- HfTiS4 in P21, (100) surface, 11.6 Å film: LDA (remark: doubtful: it includes the strain energy of another functional's geometry) specific surface energy 0.73 J/m2
- ErSeO<sub>3</sub>Cl in Pnma: SevenNet-l3i5 (machine-learned potential) E<sub>f</sub> -2.06 eV per atom
- CdHg<sub>4</sub>S<sub>2</sub>Se<sub>3</sub>(100) in Imm2, film thickness 6.4 Å: r²SCAN specific surface energy 0.28 J/m2
- RbY<sub>2</sub>TlS<sub>4</sub>(11-20) in P-6m2, film thickness 10.0 Å: HISS calculated lowest direct bandgap 3.326 eV
- VSnS<sub>2</sub>Se<sub>2</sub> in Cm: PBEsol+DMFT maximum dynamically screened moment of a d shell in the paramagnetic state 0.949 μB, largest equal-time local magnetic moment of any d shell 1.966 μB
- YZr<sub>2</sub>Ga<sub>9</sub> in P4/mmm, Nb dopant on a Zr site, sublattice concentration 1/4: LDA DOS near E<sub>F</sub> (about ±0.4 eV) 0.407 states/eV per atom
- Mg2VO4 in Fd-3m: AM05 DOS near E<sub>F</sub> (about ±0.4 eV) 0.371 states/eV per atom, spin polarisation of the electronic states near the Fermi level 99.55 %, highest spin magnetic moment among all atomic sites 0.952 μB
- Ba<sub>2</sub>AuO<sub>2</sub>I(11-20) in R-3m, film thickness 8.7 Å: HSE06 calculated E<sub>gap</sub> 3.28 eV
- Ni<sub>8</sub>CuRhAl<sub>10</sub> in I4/mmm: PBEsol DOS near E<sub>F</sub> (about ±0.4 eV) 0.424 states/eV per atom, ΔH<sub>mix</sub> relative to Ni<sub>4</sub>RhAl<sub>5</sub> (P4/mmm) and Ni<sub>4</sub>CuAl<sub>5</sub> (P4/mmm) 2.134 meV atom⁻¹
- Ni<sub>2</sub>AuSn<sub>2</sub>Sb<sub>2</sub> in R-3m: OFR2 (remark: doubtful: it includes the strain energy of another functional's geometry) E<sub>f</sub> -0.17 eV per atom
- ScGeTe in P4/nmm, (100) surface, 17.2 Å film: AM05 DOS near E<sub>F</sub> (about ±0.2 eV) 0.479 states/eV per atom
- Ta<sub>3</sub>WMo(010) in C2/m, film thickness 4.5 Å: HSE06 (remark: doubtful: it includes the strain energy of another functional's geometry) specific surface energy 3.04 J/m2
- Ba<sub>2</sub>Sr<sub>2</sub>Cu in P4/mmm: PBEsol E<sub>f</sub> 0.03 eV per atom
- HfZrCl<sub>4</sub>Br<sub>4</sub> in P2: rev-vdW-DF2 average volume per atom 29.9 Å^3/atom
- Ta<sub>2</sub>RuCo<sub>5</sub> in Cmmm, Zr dopant on a Ta site, sublattice concentration 1/8: HSE06 DOS near E<sub>F</sub> (about ±0.4 eV) 0.366 states/eV per atom
- Ru<sub>2</sub>RhCoAl<sub>4</sub> in R-3m, neutral Co monovacancy, 32-atom simulation cell, with respect to the elemental phases: r²SCAN E<sub>f</sub> 1.80 eV
- SnHgS2 in P-1, (001) surface, 9.2 Å film: HSEsol conduction band minimum below the vacuum level 5.76 eV
- In<sub>2</sub>GaP<sub>2</sub>As(100) in I-4m2, film thickness 8.2 Å: MVS conduction band minimum below the vacuum level 3.95 eV
- Ta<sub>5</sub>W in Cmmm, neutral W monovacancy, supercell size: 24 atoms, chemical potential limit: Ta-rich: r²SCAN E<sub>f</sub> 3.27 eV
- Ti<sub>9</sub>ZnIn<sub>2</sub> in P4/mmm, neutral Ti monovacancy (site 3 of 4), 24-atom supercell: LDA DOS near E<sub>F</sub> (about ±0.4 eV) 1.296 states/eV per atom
- ZrRh<sub>2</sub>Cu in Fm-3m, neutral Zr monovacancy, 32-atom simulation cell, with respect to the elemental phases: WC (remark: doubtful: it includes the strain energy of another functional's geometry) E<sub>f</sub> 4.79 eV
- RuSn2 in I4/mcm: r2SCAN-L DOS near E<sub>F</sub> (about ±0.4 eV) 0.645 states/eV per atom
- monoclinic Mo2SSeTe2 in #8, ultrathin sheet, 3-layer-thick film: r²SCAN (remark: doubtful) VBM depth below vacuum 5.24 eV
- Zr4Ag in I4/mmm: r²SCAN lattice parameter a 3.211 Å, unit-cell parameter c 21.29 Å